First-principles data

At the HSE06 ΔSCF on r²SCAN+rVV10 geometries level, a surface Si atom (bonded to 4 O, and to Cl of the adsorbate; 1.5 Å below the adsorbate-free surface's top heavy atom) beside intact adsorbed MoOCl4 on dehydrated a-SiO2 (strained, exposed Si sites, 1.4 free OH nm⁻²) (coverage 0.69 per nm²) (remark: its lab check passed, but had no case like this; one small patch, and a learned potential made the glass; the surface is metastable, as it has a lower form; at best metastable, as a reacted form is lower) shows a core-level Si 2p3/2 binding energy (from the vacuum level of the adsorbate-free surface, calibrated to one measured line) of 109.82 eV and a core-level Si 2p3/2 binding-energy shift (relative to the substrate's own line) of 0.97 eV.

According to HSE06 ΔSCF on r²SCAN+rVV10 geometries, a Si atom (bonded to N and 3 C) of intact adsorbed SiMe3(NMe2) on pristine (-111) facet of m-ZrO2 (coverage 0.75 per nm²) (remark: its lab check passed, but had no case like this) has a core-level Si 2p3/2 binding energy (from the vacuum level of the adsorbate-free surface, calibrated to one measured line) of 106.15 eV.

At the PBEsol ΔSCF on r²SCAN+rVV10 geometries level, a surface Si atom (bonded to 3 Si, and to Al of the adsorbate; 0.1 Å above the adsorbate-free surface's top heavy atom) beside reacted Al(NMe2)3 (turned into C6H19AlN3 (with H from the slab, on Si)) on hydrogen-passivated Si(100)-2×1 surface with a single H on every dimer atom (coverage 0.85 per nm²) (remark: its lab check passed, but had no case like this; other products may be lower) shows a core-level Si 2p3/2 binding energy (from the vacuum level of the adsorbate-free surface, calibrated to one measured line) of 103.69 eV and a core-level Si 2p3/2 binding-energy shift (relative to the substrate's own line) of -0.30 eV.

At the HSE06 ΔSCF on r²SCAN+rVV10 geometries level, a Si atom (in SiH3; bonded to 3 H, and to N of the surface) of reacted SiH4 (split into SiH3 (on N and Si) and H (on Si)) on clean (0001) surface of β-Si3N4 (coverage 0.67 per nm²) (remark: its lab check passed, but had no case like this; the surface is metastable, as it has a lower form; other products may be lower) shows a core-level Si 2p3/2 binding energy (from the vacuum level of the adsorbate-free surface, calibrated to one measured line) of 107.61 eV and a core-level Si 2p3/2 binding-energy shift (relative to the substrate's own line) of 0.80 eV.

At the HSE06 ΔSCF on r²SCAN+rVV10 geometries level, a surface Si atom (bonded to H, Si and Ge, and to O of the adsorbate; level with the adsorbate-free surface's top heavy atom) beside reacted AlMe2(OiPr) (inserted into a surface Ge-Si bond) on H:Si0.5Ge0.5(100)-(2×1) with both atoms of every dimer singly H-terminated (coverage 0.82 per nm²) (remark: its lab check passed, but had no case like this; one random arrangement of the alloy; other products may be lower) shows a core-level Si 2p3/2 binding energy (from the vacuum level of the adsorbate-free surface, calibrated to one measured line) of 105.36 eV and a core-level Si 2p3/2 binding-energy shift (relative to the substrate's own line) of 1.36 eV.

According to RPBE ΔSCF on r²SCAN+rVV10 geometries, a surface Si atom (bonded to 4 Ni and Si, and to N of the adsorbate; level with the adsorbate-free surface's top heavy atom) beside intact adsorbed Co(CO)3(NO) on clean NiSi(010) (Pnma setting, b the shortest axis) (coverage 0.89 per nm²) (remark: its lab check passed, but had no case like this; the thin slab distorts; the surface is metastable, as it has a lower form; partly dissociated, with a bond stretched by over 18%; a bond of the surface opens) has a core-level Si 2p3/2 binding energy (from the Fermi level, calibrated to one measured line) of 99.61 eV and a core-level Si 2p3/2 binding-energy shift (relative to the substrate's own line) of -0.07 eV.

According to HSE06 ΔSCF on r²SCAN+rVV10 geometries, a Si atom (bonded to 3 C and Cl) of intact adsorbed SiMe3Cl on clean AlN(10-10) surface (coverage 1.08 per nm²) (remark: its lab check passed, but had no case like this; at best metastable, as a reacted form is lower) has a core-level Si 2p3/2 binding energy (from the vacuum level of the adsorbate-free surface, calibrated to one measured line) of 106.95 eV.

At the PBEsol ΔSCF on r²SCAN+rVV10 geometries level, a surface Si atom (bonded to 3 Si and 4 Ti, and to O of the adsorbate; level with the adsorbate-free surface's top heavy atom) beside intact adsorbed EtCOOH on bare TiSi2 (001) substrate (C54 phase) (coverage 0.64 per nm²) (remark: its lab check passed, but had no case like this; the thin slab distorts; the surface is metastable, as it has a lower form; a bond of the surface opens) shows a core-level Si 2p3/2 binding energy (from the Fermi level, calibrated to one measured line) of 99.93 eV and a core-level Si 2p3/2 binding-energy shift (relative to the substrate's own line) of 0.77 eV.

At the HSE06 ΔSCF on r²SCAN+rVV10 geometries level, a Si atom (in Cl5Si2; bonded to 3 Cl and Si) of reacted Si2Cl6 (split into Cl5Si2 (on O) and Cl (with no bond to the surface)) on amorphous HfO2 surface at a coverage of 6.7 OH per nm² (coverage 0.84 per nm²) (remark: its lab check passed, but had no case like this; one small patch, and a learned potential made the glass; other products may be lower) shows a core-level Si 2p3/2 binding energy (from the vacuum level of the adsorbate-free surface, calibrated to one measured line) of 107.57 eV.

At the PBEsol ΔSCF on r²SCAN+rVV10 geometries level, a Si atom (in C2H6ClSi; bonded to 2 C and Cl, and to O of the surface) of reacted SiMe2Cl2 (split into C2H6ClSi (on O) and Cl (with no bond to the surface)) on amorphous Al2O3 with 7.2 OH per nm² (coverage 0.90 per nm²) (remark: its lab check passed, but had no case like this; one small patch, and a learned potential made the glass; the surface is metastable, as it has a lower form; other products may be lower) shows a core-level Si 2p3/2 binding energy (from the vacuum level of the adsorbate-free surface, calibrated to one measured line) of 107.05 eV.

At the RPBE ΔSCF on r²SCAN+rVV10 geometries level, a Si atom (in SiH2; bonded to 2 H, and to 2 O of the surface) of reacted SiH2I2 (split into SiH2 (on O) and 2 × I (on Mo)) on Mo(110) with one threefold-site O atom per two top-layer Mo atoms (2×1 periodicity) (coverage 0.89 per nm²) (remark: its lab check passed, but had no case like this; other products may be lower) shows a core-level Si 2p3/2 binding energy (from the Fermi level, calibrated to one measured line) of 101.79 eV.

At the PBEsol ΔSCF on r²SCAN+rVV10 geometries level, a surface Si atom (bonded to 3 Co and 2 Si, and to Co of the adsorbate; 0.1 Å below the adsorbate-free surface's top heavy atom) beside intact adsorbed Co(CO)3(NO) on CoSi2(111) without adsorbates, its outer trilayer consisting of one Co plane between two Si planes (coverage 0.91 per nm²) (remark: its lab check passed, but had no case like this; at best metastable, as a reacted form is lower) shows a core-level Si 2p3/2 binding energy (from the Fermi level, calibrated to one measured line) of 99.17 eV and a core-level Si 2p3/2 binding-energy shift (relative to the substrate's own line) of -0.41 eV.